formula	symmetry	functional	result
trigonal CsK2At3	P-3m1, no. 164	r2SCAN+rVV10	electron eff. mass (ab plane) 0.29 m_e; m_e* along c 0.28 m_e
monoclinic lithium copper hafnium selenide (Li3CuHf2Se6)	C2/m, no. 12	r2SCAN shifted to the HSE06 gap	theoretical energy difference ΔE (absorption onset minus band gap) 0.50 eV; direct absorption onset at α = 10 μm⁻¹ 2.09 eV; direct optical absorption coefficient α at λ = 589 nm 14 per μm; ideal solar conversion efficiency of a 0.5 micron thick PV cell without phonon-assisted absorption 18.6 %
rhombohedral ordered Hg0.75Zn0.25Cl2	R-3m, no. 166	r2SCAN+rVV10 shifted to the HSE06 gap	direct absorption onset at α = 1 μm⁻¹ 4.01 eV; theoretical energy difference ΔE (absorption onset minus band gap) 0.61 eV; direct absorption onset at α = 10 μm⁻¹ 4.56 eV; direct optical absorption coefficient α at λ = 589 nm 0.00 per μm; ideal solar conversion efficiency of a 0.5 micron thick PV cell without phonon-assisted absorption 0.2 %
cubic cesium silver calcium fluoride (Cs4AgCa3F12)	Im-3m, no. 229	r²SCAN	net magnetization 0.00 Bohr magnetons per atom